Relaxed structures from a DFT study of an As vacancy near the interface of HfO2 on Ga-terminated GaAs(001)

They can include metastable forms and reference structures, such as a clean host or a free molecule. Learned potentials proposed many of the starting structures, and made any amorphous part.

A periodic cell (As39Ga48H2Hf38O87, charge -4, net moment 1 μB), relaxed in r2SCAN:
214
Lattice="11.3358 0 0 0 11.3358 0 0.2078 -0.655 27.7449" pbc="T T T"
Ga 8.294 0.374 0.247
Ga 5.523 8.363 0.241
Ga 3.479 10.653 0.226
Ga 11.068 3.037 0.404
Ga 5.892 2.671 0.454
Ga 2.524 5.551 0.473
Ga 0.401 8.178 0.593
Ga 8.684 5.572 0.791
As 4.311 1.258 1.638
As 7.207 9.783 1.564
As 4.223 6.887 1.739
As 9.914 1.378 1.771
As 1.608 9.875 1.779
As 1.362 4.059 1.904
As 7.135 4.15 1.943
As 10.121 7.036 2.018
Ga 0.038 11.195 3.148
Ga 5.781 11.191 3.086
Ga 2.94 2.642 3.187
Ga 2.878 8.357 3.217
Ga 8.584 8.516 3.22
Ga 8.567 2.723 3.315
Ga 5.668 5.575 3.259
Ga 0.108 5.546 3.41
As 1.477 1.26 4.586
As 7.141 1.257 4.631
As 7.154 7.012 4.592
As 4.356 9.779 4.553
As 4.293 4.118 4.656
As 9.987 4.121 4.719
As 1.548 6.973 4.742
As 9.992 9.859 4.683
Ga 2.919 11.17 6.005
Ga 8.567 -0.097 6.113
Ga 0.112 2.689 6.079
Ga 5.746 2.706 6.075
Ga 8.547 5.569 6.071
Ga 0.078 8.405 6.097
Ga 5.732 8.388 6.052
Ga 2.941 5.541 6.164
As 4.331 1.231 7.411
As 10.021 1.305 7.503
As 1.522 4.075 7.507
As 7.185 4.134 7.488
As 4.391 6.961 7.542
As 9.992 6.97 7.475
As 1.514 9.797 7.511
As 7.143 9.795 7.464
Ga 5.806 -0.07 8.912
Ga 3.026 2.659 8.912
Ga 0.081 5.519 8.88
Ga 8.566 8.402 8.881
Ga 0.078 -0.114 8.953
Ga 8.55 2.652 8.962
Ga 5.796 5.5 9.026
Ga 2.937 8.375 8.966
As 1.548 1.307 10.291
Ga 4.234 4.188 10.311
As 9.978 4.18 10.329
As 1.521 6.862 10.33
As 7.197 7.041 10.342
As 9.906 9.834 10.301
As 4.337 9.88 10.333
As 6.956 1.479 10.378
Ga 11.34 8.326 11.588
Ga 8.372 -0.051 11.683
Ga 0.193 2.809 11.658
Ga 3.005 0.03 11.83
Ga 8.539 5.586 11.804
Ga 5.735 8.457 11.751
Ga 2.931 5.431 11.912
As 10.023 1.383 12.888
As 1.479 9.733 12.88
As 4.502 1.647 12.963
As 6.996 4.138 12.985
As 4.33 7.041 13.154
As 9.935 7.049 13.183
As 7.006 9.87 13.309
As 1.432 4.096 13.393
Ga 11.104 10.921 14.031
Ga 8.512 2.74 14.198
Ga 2.747 8.337 14.411
Ga 5.658 5.475 14.479
Ga 0.209 5.866 14.544
Ga 5.935 0.49 14.554
Ga 3.322 2.959 14.628
Ga 8.621 8.559 14.645
O 7.597 1.29 14.897
O 9.778 9.978 14.962
O 1.635 6.966 15.11
O 4.317 4.402 15.342
H 3.225 9.266 15.57
O 0.527 -0.092 15.718
O 9.007 3.015 16.049
O 3.124 2.084 16.239
O 5.979 6.083 16.229
O 5.791 0.913 16.437
O 11.018 5.539 16.366
O 8.237 7.84 16.378
O 10.949 8.165 16.499
O 5.518 9.116 16.819
Hf 10.45 10.205 16.928
Hf 1.643 0.936 16.994
Hf 7.8 1.476 16.965
O 0.734 2.782 17.127
Hf 1.441 7.021 17.144
O 3.303 -0.203 17.179
O 8.733 -0.167 17.22
O 3.509 7.253 17.198
Hf 10.37 3.836 17.283
Hf 4.251 5.25 17.25
Hf 6.423 7.574 17.501
O 2.204 5.134 17.608
Hf 9.755 7.311 17.837
O 1.721 8.982 17.804
Hf 3.815 9.329 17.839
Hf 4.541 1.411 17.923
O 11.372 0.29 18.181
O 4.081 3.488 18.31
O 9.232 5.312 18.336
O 6.541 1.987 18.622
O 9.162 2.35 18.573
O 5.375 6.047 18.735
O 10.298 9.158 18.728
Hf 1.984 3.552 18.83
O 0.217 6.947 18.891
O 7.945 7.787 18.914
O 2.456 1.529 18.967
O 4.93 -0.158 19.164
O 11.257 3.848 19.201
O 5.056 8.45 19.343
Hf 0.866 8.969 19.644
Hf 10.607 1.154 19.834
O 2.571 7.294 20.044
O 2.731 10.06 20.047
Hf 9.629 4.704 20.202
Hf 7.668 2.121 20.267
O 8.85 0.449 20.413
Hf 4.54 6.741 20.516
O 2.277 4.573 20.572
O 0.228 10.747 20.655
O 7.715 4.109 20.834
Hf 7.944 8.044 20.849
Hf 4.891 9.985 20.771
Hf 2.313 0.423 21.122
O 0.804 1.868 21.064
O 9.735 2.748 21.095
O 9.283 6.538 21.126
O 5.042 4.743 21.303
O 6.788 9.689 21.324
O 6.467 6.795 21.359
O 11.165 5.078 21.549
Hf 1.459 6.389 21.471
O 0.494 8.189 21.518
O 9.277 9.395 21.62
O 3.502 2.177 21.7
O 6.759 1.156 21.788
O 4.388 8.338 21.936
O 4.173 -0.071 22.121
Hf 3.399 4.061 22.225
Hf 8.115 -0.371 22.265
Hf 6.686 4.938 22.436
O 3.228 6.208 22.428
Hf 11.271 3.11 22.457
Hf 11.104 9.864 22.621
O 1.645 10.752 22.745
O 9.959 0.215 23.12
Hf 10.057 6.295 23.103
O 1.646 3.882 23.227
O 7.996 6.218 23.343
Hf 4.731 1.465 23.373
O 0.705 6.414 23.526
O 6.375 3.043 23.563
O 9.924 4.223 23.554
O 10.146 8.313 23.725
Hf 4.17 7.633 23.827
O 0.367 1.966 24.034
O 5.561 5.622 24.044
O 7.809 10.281 24.104
O 3.92 3.41 24.19
O 4.37 9.748 24.365
O 3.018 1.101 24.507
O 6.092 7.986 24.465
O 2.306 8.292 24.523
Hf 2.452 10.373 24.716
O 5.938 0.687 24.787
O 0.19 10.238 24.776
Hf 1.94 2.922 25.087
Hf 10.571 0.711 25.151
O 3.349 6.136 25.235
Hf 6.209 9.843 25.209
O 9.15 2.15 25.292
Hf 7.137 2.343 25.347
O 9.649 6.26 25.282
Hf 7.408 6.522 25.288
Hf 1.401 6.575 25.425
O 7.767 4.378 25.515
Hf 9.865 4.24 25.587
O 0.623 4.56 25.577
Hf 9.908 8.814 25.619
Hf 4.755 4.708 25.703
O 8.024 8.321 26.088
O 0.522 1.78 26.468
O 11.425 7.924 26.545
O 9.592 10.684 26.48
O 5.72 3.059 26.634
O 2.615 10.542 26.617
O 3.092 3.88 26.65
O 5.861 6.249 26.674
O 5.349 9.304 27.016
O 7.327 0.969 27.195
H 8.253 5.883 27.47
O 1.746 6.29 27.518
O 10.035 3.719 27.581

A periodic cell (As39Ga48H2Hf38O87, charge -4, net moment 1 μB), relaxed in r2SCAN:
214
Lattice="11.3358 0 0 0 11.3358 0 0.2078 -0.655 27.7449" pbc="T T T"
Ga 8.295 0.373 0.242
Ga 3.356 10.873 0.217
Ga 5.511 8.325 0.268
Ga 5.908 2.694 0.446
Ga 11.068 3.054 0.388
Ga 2.519 5.551 0.468
Ga 0.401 8.165 0.588
Ga 8.685 5.587 0.782
As 7.2 9.776 1.536
As 4.345 1.289 1.66
As 9.938 1.375 1.745
As 4.21 6.876 1.756
As 1.673 9.831 1.762
As 1.357 4.065 1.898
As 7.15 4.158 1.94
As 10.123 7.043 2.013
Ga 5.801 11.161 3.103
Ga 0.136 11.26 3.132
Ga 2.935 2.672 3.209
Ga 8.581 8.514 3.215
Ga 8.589 2.721 3.314
Ga 5.686 5.584 3.272
Ga 2.917 8.355 3.275
Ga 0.104 5.551 3.42
As 7.163 1.243 4.604
As 1.511 1.29 4.621
As 7.152 7.029 4.601
As 4.372 9.803 4.592
As 10.049 9.879 4.602
As 4.313 4.122 4.653
As 9.98 4.13 4.725
As 1.542 6.984 4.734
Ga 2.982 -0.094 6.086
Ga 8.616 -0.093 6.083
Ga 0.131 2.735 6.113
Ga 5.771 2.664 6.081
Ga 8.517 5.56 6.093
Ga 0.087 8.431 6.095
Ga 5.714 8.368 6.099
Ga 2.932 5.566 6.167
As 9.959 7.006 7.445
As 7.167 9.812 7.446
As 10.053 1.298 7.502
As 4.28 1.397 7.521
As 1.553 4.099 7.521
As 7.127 4.137 7.502
As 1.529 9.826 7.501
As 4.423 6.892 7.576
Ga 5.751 -0.053 8.836
Ga 0.093 5.567 8.806
Ga 8.586 2.71 8.893
Ga 2.941 8.338 8.906
Ga 8.516 8.366 8.904
Ga 0.16 -0.06 8.991
Ga 3.355 3.281 9.242
Ga 5.431 5.06 9.249
As 1.712 1.462 10.181
As 7.084 6.914 10.244
As 7.076 1.382 10.317
As 10.03 4.178 10.291
As 1.56 6.826 10.287
As 4.376 9.834 10.291
As 9.938 9.808 10.264
Ga 5.485 3.213 11.386
Ga 3.131 5.03 11.504
Ga 11.398 8.299 11.541
Ga 0.24 2.756 11.615
Ga 8.431 -0.151 11.722
Ga 2.998 0.016 11.683
Ga 8.581 5.638 11.68
Ga 5.771 8.376 11.724
As 1.541 9.72 12.838
As 10.078 1.317 12.859
As 4.295 6.877 12.971
As 4.466 1.479 13.09
As 7.188 4.213 13.094
As 9.989 7.011 13.138
As 1.496 4.05 13.308
As 7.03 9.796 13.318
Ga 11.184 10.882 14.033
Ga 8.614 2.649 14.202
Ga 2.787 8.221 14.297
Ga 5.59 5.455 14.431
Ga 0.257 5.779 14.467
Ga 5.987 0.364 14.646
Ga 3.269 2.933 14.63
Ga 8.701 8.509 14.606
O 7.588 1.294 14.921
O 9.833 9.95 14.953
O 1.615 6.952 15.062
O 4.307 4.35 15.336
H 3.281 9.168 15.486
O 0.593 -0.133 15.735
O 9.082 2.957 16.043
O 3.156 2.009 16.227
O 5.982 6.011 16.187
O 11.089 5.479 16.325
O 8.272 7.764 16.331
O 5.854 0.797 16.53
O 10.932 8.121 16.496
O 5.555 9.023 16.716
Hf 10.492 10.177 16.922
Hf 1.702 0.886 17.038
Hf 7.848 1.458 16.98
Hf 1.389 6.957 17.093
O 3.465 7.177 17.086
O 8.783 -0.194 17.223
O 0.766 2.73 17.169
Hf 4.25 5.21 17.237
O 3.379 -0.253 17.313
Hf 10.415 3.815 17.275
Hf 6.492 7.51 17.404
O 2.208 5.099 17.613
Hf 3.797 9.168 17.647
O 1.703 8.93 17.769
Hf 9.757 7.307 17.865
Hf 4.592 1.434 17.984
O 11.408 0.243 18.201
O 4.089 3.482 18.322
O 9.229 5.297 18.303
O 6.601 2.088 18.582
O 9.205 2.327 18.572
O 5.35 6.111 18.701
O 10.308 9.14 18.733
Hf 1.972 3.54 18.856
O 0.21 6.912 18.884
O 7.93 7.794 18.881
O 2.46 1.532 18.995
O 11.263 3.881 19.201
O 4.935 8.544 19.285
O 4.948 0.195 19.487
Hf 0.89 8.974 19.642
Hf 10.589 1.128 19.826
O 2.545 7.323 20.047
O 2.696 10.094 20.091
Hf 9.615 4.711 20.181
Hf 7.656 2.13 20.281
O 8.82 0.452 20.417
Hf 4.517 6.788 20.505
O 2.264 4.587 20.585
O 0.185 10.739 20.666
O 7.7 4.124 20.834
Hf 7.927 8.071 20.815
Hf 4.829 10.03 20.757
O 0.783 1.883 21.05
Hf 2.32 0.467 21.124
O 9.715 2.754 21.084
O 9.251 6.543 21.104
O 6.756 9.71 21.234
O 5.021 4.792 21.287
O 6.452 6.827 21.328
O 11.139 5.095 21.541
Hf 1.435 6.397 21.47
O 0.461 8.194 21.508
O 9.24 9.397 21.62
O 3.513 2.199 21.709
O 6.752 1.191 21.826
O 4.394 8.35 21.953
O 4.127 -0.09 22.206
Hf 3.396 4.088 22.233
Hf 8.05 -0.376 22.256
Hf 11.25 3.134 22.441
Hf 6.669 4.98 22.419
O 3.203 6.231 22.43
Hf 11.067 9.877 22.609
O 1.59 -0.535 22.751
Hf 10.026 6.319 23.086
O 9.876 0.186 23.163
O 1.631 3.892 23.216
O 7.964 6.268 23.343
Hf 4.714 1.474 23.38
O 9.898 4.251 23.545
O 0.673 6.434 23.519
O 6.357 3.078 23.568
O 10.105 8.332 23.724
Hf 4.145 7.653 23.839
O 0.326 1.98 24.011
O 5.54 5.649 24.033
O 7.617 10.264 24.058
O 3.902 3.428 24.19
O 4.344 9.769 24.44
O 2.982 1.13 24.506
O 2.28 8.313 24.51
O 6.028 8.001 24.571
Hf 2.413 10.403 24.682
O 5.888 0.725 24.839
O 11.499 10.239 24.775
Hf 10.549 0.721 25.145
Hf 1.915 2.93 25.077
O 3.333 6.152 25.229
O 9.131 2.17 25.297
Hf 7.118 2.367 25.334
O 9.626 6.296 25.283
Hf 7.39 6.542 25.301
Hf 6.152 9.86 25.304
Hf 1.386 6.583 25.415
O 7.753 4.406 25.509
Hf 9.845 4.262 25.578
O 0.601 4.584 25.565
Hf 9.903 8.805 25.624
Hf 4.737 4.715 25.692
O 7.991 8.362 26.104
O 0.511 1.806 26.445
O 9.553 10.687 26.447
O 11.425 7.931 26.547
O 5.718 3.083 26.635
O 3.076 3.889 26.637
O 2.484 10.63 26.597
O 5.848 6.243 26.687
O 7.305 0.946 27.19
O 5.076 9.262 27.163
H 8.25 5.9 27.461
O 1.753 6.296 27.505
O 10.033 3.734 27.568

A periodic cell (As39Ga48H2Hf38O87, charge -2, net moment 1 μB), relaxed in r2SCAN:
214
Lattice="11.3358 0 0 0 11.3358 0 0.2078 -0.655 27.7449" pbc="T T T"
Ga 8.306 0.367 0.241
Ga 3.365 10.869 0.204
Ga 5.519 8.32 0.253
Ga 5.916 2.685 0.443
Ga 11.072 3.055 0.381
Ga 2.524 5.547 0.463
Ga 0.404 8.162 0.581
Ga 8.684 5.584 0.77
As 7.202 9.772 1.536
As 4.347 1.282 1.659
As 9.947 1.375 1.744
As 4.217 6.88 1.754
As 1.674 9.833 1.753
As 1.356 4.066 1.899
As 7.159 4.154 1.939
As 10.121 7.041 2.005
Ga 5.803 11.159 3.086
Ga 0.131 11.252 3.112
Ga 2.929 2.663 3.189
Ga 8.59 8.52 3.199
Ga 8.601 2.721 3.3
Ga 5.699 5.592 3.253
Ga 2.917 8.356 3.252
Ga 0.097 5.55 3.402
As 7.18 1.232 4.585
As 1.499 1.282 4.612
As 4.314 4.122 4.621
As 7.169 7.036 4.596
As 4.369 9.801 4.587
As 10.05 9.878 4.605
As 9.983 4.13 4.728
As 1.525 6.997 4.71
Ga 5.789 2.669 6.004
Ga 2.939 -0.129 6.052
Ga 8.619 -0.096 6.076
Ga 0.112 2.708 6.098
Ga 2.922 5.572 6.09
Ga 8.539 5.584 6.082
Ga 0.081 8.431 6.086
Ga 5.747 8.395 6.073
As 4.329 1.341 7.426
As 10.024 1.306 7.523
As 1.544 4.119 7.464
As 7.137 4.126 7.455
As 4.382 6.931 7.499
As 9.985 7.001 7.469
As 1.52 9.808 7.52
As 7.174 9.826 7.463
Ga 0.119 5.551 8.831
Ga 5.752 -0.043 8.853
Ga 8.558 2.733 8.913
Ga 3.363 3.148 8.93
Ga 2.945 8.328 8.921
Ga 8.508 8.352 8.903
Ga 0.152 -0.055 8.979
Ga 5.38 5.12 8.989
As 1.74 1.493 10.162
As 7.038 6.877 10.22
As 6.978 1.483 10.348
As 10.026 4.184 10.294
As 1.65 6.741 10.324
As 4.375 9.836 10.287
As 9.927 9.804 10.282
Ga 0.256 2.777 11.597
Ga 11.403 8.255 11.566
Ga 8.406 -0.102 11.747
Ga 2.972 -0.004 11.661
Ga 5.348 3.178 11.67
Ga 8.559 5.636 11.666
Ga 5.791 8.396 11.704
Ga 3.245 5.124 11.782
As 1.514 9.723 12.822
As 10.093 1.345 12.853
As 7.157 4.241 13.116
As 4.348 6.967 13.058
As 9.955 7.002 13.15
As 4.384 1.41 13.171
As 1.521 4.059 13.303
As 7.039 9.795 13.319
Ga 11.165 10.885 14.037
Ga 8.598 2.641 14.205
Ga 2.763 8.286 14.34
Ga 5.608 5.5 14.504
Ga 0.267 5.81 14.467
Ga 6.004 0.34 14.666
Ga 3.263 2.957 14.687
Ga 8.687 8.507 14.662
O 7.604 1.265 14.902
O 9.825 9.949 14.946
O 1.613 6.983 15.059
O 4.311 4.378 15.345
H 3.297 9.218 15.478
O 0.585 -0.135 15.722
O 9.056 2.974 16.025
O 5.96 6.066 16.237
O 3.15 2.028 16.254
O 11.113 5.436 16.273
O 8.219 7.815 16.376
O 5.847 0.819 16.505
O 10.886 8.098 16.494
O 5.479 9.084 16.809
Hf 10.491 10.17 16.929
Hf 1.683 0.883 17.038
Hf 7.849 1.459 16.987
Hf 1.375 6.968 17.107
O 8.781 -0.195 17.207
O 0.76 2.728 17.152
O 3.445 7.221 17.152
O 3.36 -0.244 17.272
Hf 10.411 3.814 17.269
Hf 4.236 5.234 17.274
Hf 6.421 7.572 17.493
O 2.197 5.106 17.612
O 1.652 8.957 17.755
Hf 3.746 9.219 17.812
Hf 9.715 7.327 17.895
Hf 4.582 1.419 17.98
O 11.396 0.248 18.191
O 4.086 3.482 18.324
O 9.242 5.305 18.296
O 6.592 2.054 18.591
O 9.201 2.321 18.553
O 5.335 6.092 18.736
O 10.294 9.151 18.742
Hf 1.974 3.536 18.852
O 0.194 6.918 18.872
O 7.909 7.814 18.924
O 2.465 1.522 18.99
O 11.265 3.874 19.189
O 5 8.502 19.339
O 4.951 0.089 19.407
Hf 0.871 8.962 19.649
Hf 10.592 1.126 19.829
O 2.542 7.327 20.045
O 2.723 10.066 20.017
Hf 9.624 4.711 20.181
Hf 7.66 2.127 20.284
O 8.826 0.449 20.419
Hf 4.515 6.768 20.546
O 2.273 4.588 20.573
O 0.211 10.733 20.657
O 7.712 4.122 20.834
Hf 4.87 10.015 20.792
Hf 7.926 8.056 20.865
O 0.793 1.87 21.047
Hf 2.322 0.441 21.102
O 9.726 2.75 21.072
O 9.265 6.54 21.101
O 5.034 4.764 21.305
O 6.769 9.7 21.304
O 6.443 6.814 21.36
O 11.15 5.086 21.538
Hf 1.444 6.39 21.478
O 0.454 8.18 21.512
O 9.251 9.402 21.631
O 3.503 2.18 21.697
O 6.752 1.181 21.816
O 4.379 8.351 21.967
O 4.129 -0.092 22.187
Hf 3.395 4.065 22.222
Hf 8.075 -0.367 22.275
Hf 11.258 3.122 22.441
Hf 6.68 4.96 22.433
O 3.22 6.219 22.426
Hf 11.077 9.868 22.618
O 1.613 10.77 22.735
Hf 10.039 6.312 23.088
O 9.905 0.196 23.154
O 1.635 3.888 23.213
O 7.979 6.266 23.338
Hf 4.713 1.466 23.382
O 9.906 4.242 23.541
O 0.687 6.427 23.521
O 6.366 3.067 23.571
O 10.115 8.324 23.729
Hf 4.157 7.646 23.852
O 0.339 1.976 24.018
O 5.562 5.648 24.048
O 7.663 10.281 24.091
O 3.91 3.421 24.186
O 4.356 9.769 24.441
O 2.988 1.122 24.502
O 2.293 8.306 24.523
O 6.047 8.007 24.563
Hf 2.423 10.396 24.68
O 5.893 0.719 24.836
O 11.508 10.235 24.77
Hf 10.561 0.716 25.147
Hf 1.923 2.928 25.077
O 3.342 6.138 25.231
O 9.139 2.16 25.301
Hf 7.127 2.359 25.332
O 9.633 6.286 25.285
Hf 7.398 6.537 25.296
Hf 6.169 9.863 25.304
Hf 1.395 6.578 25.416
O 7.76 4.399 25.509
Hf 9.855 4.253 25.573
O 0.612 4.577 25.569
Hf 9.905 8.801 25.627
Hf 4.749 4.706 25.691
O 7.997 8.354 26.118
O 0.519 1.803 26.45
O 11.429 7.925 26.549
O 9.576 10.681 26.463
O 5.73 3.073 26.642
O 3.09 3.881 26.646
O 2.486 10.63 26.598
O 5.854 6.242 26.69
O 7.307 0.929 27.198
O 5.087 9.263 27.166
H 8.24 5.901 27.466
O 1.763 6.296 27.513
O 10.035 3.732 27.571

A periodic cell (As39Ga48H2Hf38O87, charge -1), relaxed in r2SCAN:
214
Lattice="11.3358 0 0 0 11.3358 0 0.2078 -0.655 27.7449" pbc="T T T"
Ga 8.309 0.367 0.241
Ga 5.52 8.32 0.245
Ga 3.366 10.872 0.195
Ga 5.919 2.685 0.442
Ga 11.07 3.061 0.374
Ga 2.52 5.552 0.461
Ga 0.402 8.168 0.577
Ga 8.678 5.586 0.763
As 7.2 9.772 1.536
As 4.346 1.284 1.659
As 9.952 1.379 1.744
As 1.671 9.842 1.749
As 4.216 6.89 1.756
As 1.35 4.073 1.901
As 7.163 4.153 1.943
As 10.115 7.044 1.998
Ga 5.802 11.161 3.075
Ga 0.13 11.255 3.104
Ga 2.925 2.666 3.175
Ga 5.7 5.598 3.242
Ga 2.913 8.368 3.242
Ga 8.591 8.525 3.19
Ga 8.608 2.721 3.293
Ga 0.087 5.557 3.392
As 7.192 1.225 4.575
As 1.498 1.287 4.608
As 4.314 4.125 4.609
As 7.171 7.038 4.591
As 4.365 9.811 4.59
As 10.05 9.882 4.601
As 9.983 4.133 4.734
As 1.509 7.014 4.695
Ga 2.926 -0.125 6.046
Ga 5.799 2.665 5.965
Ga 2.907 5.583 6.043
Ga 8.624 -0.1 6.073
Ga 0.11 2.703 6.09
Ga 8.542 5.599 6.077
Ga 0.072 8.439 6.083
Ga 5.763 8.412 6.055
As 4.367 1.328 7.405
As 7.152 4.098 7.437
As 1.532 4.152 7.442
As 10.017 1.317 7.523
As 4.337 6.968 7.455
As 9.989 7 7.473
As 1.522 9.808 7.52
As 7.175 9.827 7.466
Ga 3.386 3.164 8.777
Ga 5.329 5.118 8.784
Ga 0.115 5.562 8.849
Ga 5.764 -0.052 8.872
Ga 0.165 -0.036 8.95
Ga 8.56 2.726 8.941
Ga 2.93 8.335 8.943
Ga 8.489 8.33 8.894
As 1.78 1.533 10.167
As 6.99 6.824 10.213
As 10.028 4.183 10.301
As 1.651 6.74 10.34
As 4.378 9.831 10.291
As 9.934 9.799 10.277
As 6.989 1.466 10.37
Ga 0.268 2.788 11.608
Ga 11.397 8.253 11.572
Ga 2.98 -0.006 11.663
Ga 5.385 3.089 11.745
Ga 8.543 5.616 11.67
Ga 5.784 8.381 11.709
Ga 8.424 -0.118 11.759
Ga 3.244 5.149 11.81
As 1.511 9.725 12.813
As 10.107 1.341 12.852
As 7.157 4.226 13.135
As 4.35 6.97 13.077
As 9.942 6.996 13.143
As 4.369 1.373 13.212
As 1.531 4.067 13.305
As 7.05 9.779 13.315
Ga 11.171 10.882 14.047
Ga 8.604 2.619 14.213
Ga 2.758 8.296 14.349
Ga 5.608 5.497 14.52
Ga 0.265 5.817 14.467
Ga 6.013 0.313 14.69
Ga 3.259 2.958 14.705
Ga 8.694 8.5 14.68
O 7.612 1.241 14.9
O 9.829 9.945 14.945
O 1.603 6.997 15.053
O 4.308 4.377 15.346
H 3.304 9.242 15.461
O 0.592 -0.143 15.724
O 9.059 2.964 16.021
O 5.956 6.069 16.244
O 3.153 2.023 16.259
O 11.12 5.421 16.258
O 8.21 7.815 16.382
O 5.853 0.809 16.513
O 10.873 8.088 16.495
O 5.465 9.088 16.817
Hf 10.496 10.163 16.936
Hf 1.685 0.878 17.047
Hf 7.856 1.451 16.995
Hf 1.369 6.966 17.111
O 8.784 -0.205 17.207
O 0.763 2.723 17.151
O 3.437 7.227 17.151
O 3.365 -0.246 17.276
Hf 10.414 3.808 17.27
Hf 4.232 5.236 17.283
Hf 6.411 7.58 17.505
O 2.194 5.106 17.613
O 1.641 8.96 17.752
Hf 3.736 9.22 17.836
Hf 9.706 7.329 17.909
Hf 4.585 1.417 17.99
O 11.396 0.245 18.194
O 4.086 3.482 18.325
O 9.245 5.303 18.292
O 9.206 2.315 18.548
O 6.596 2.049 18.593
O 5.327 6.095 18.74
O 10.293 9.15 18.747
Hf 1.974 3.535 18.857
O 0.191 6.915 18.87
O 7.902 7.821 18.93
O 2.467 1.52 18.993
O 11.266 3.873 19.187
O 5.005 8.503 19.347
O 4.949 0.093 19.419
Hf 0.871 8.961 19.655
Hf 10.591 1.123 19.834
O 2.539 7.33 20.045
O 2.725 10.064 20.01
Hf 9.624 4.711 20.181
Hf 7.66 2.127 20.291
O 8.825 0.448 20.422
O 2.275 4.589 20.575
Hf 4.513 6.769 20.555
O 0.214 10.732 20.658
O 7.713 4.123 20.835
Hf 4.874 10.015 20.802
Hf 7.924 8.058 20.873
O 0.795 1.87 21.048
Hf 2.324 0.44 21.102
O 9.726 2.75 21.069
O 9.267 6.543 21.096
O 5.034 4.764 21.306
O 6.769 9.701 21.32
O 6.44 6.816 21.363
O 11.15 5.086 21.538
Hf 1.445 6.389 21.481
O 0.451 8.177 21.514
O 9.251 9.405 21.635
O 3.504 2.179 21.7
O 6.753 1.183 21.822
O 4.375 8.354 21.972
O 4.126 -0.094 22.193
Hf 3.396 4.064 22.223
Hf 8.078 -0.364 22.282
Hf 11.259 3.121 22.441
Hf 6.681 4.961 22.432
O 3.222 6.219 22.427
Hf 11.078 9.867 22.62
O 1.615 10.769 22.736
Hf 10.04 6.314 23.085
O 9.91 0.202 23.152
O 1.634 3.89 23.215
O 7.981 6.27 23.336
Hf 4.712 1.466 23.386
O 9.906 4.244 23.54
O 0.688 6.427 23.523
O 6.364 3.071 23.575
O 10.115 8.323 23.731
Hf 4.16 7.647 23.856
O 0.34 1.98 24.022
O 5.565 5.653 24.051
O 7.678 10.285 24.103
O 3.909 3.423 24.191
O 4.358 9.77 24.447
O 2.988 1.123 24.506
O 2.295 8.306 24.526
O 6.052 8.012 24.561
Hf 2.424 10.397 24.678
O 5.897 0.72 24.838
O 11.506 10.235 24.771
Hf 10.561 0.717 25.144
Hf 1.923 2.93 25.077
O 3.342 6.137 25.234
O 9.138 2.161 25.304
Hf 7.129 2.363 25.33
O 9.63 6.287 25.287
Hf 7.399 6.539 25.292
Hf 6.176 9.866 25.303
Hf 1.396 6.581 25.414
O 7.76 4.402 25.513
Hf 9.857 4.255 25.568
O 0.613 4.579 25.575
Hf 9.901 8.803 25.627
Hf 4.751 4.706 25.689
O 7.994 8.356 26.127
O 0.519 1.805 26.453
O 9.58 10.682 26.472
O 5.733 3.073 26.648
O 11.426 7.926 26.551
O 2.48 10.633 26.599
O 3.094 3.883 26.656
O 5.853 6.245 26.692
O 7.308 0.925 27.207
O 5.088 9.267 27.171
H 8.223 5.908 27.477
O 1.766 6.305 27.518
O 10.032 3.736 27.573
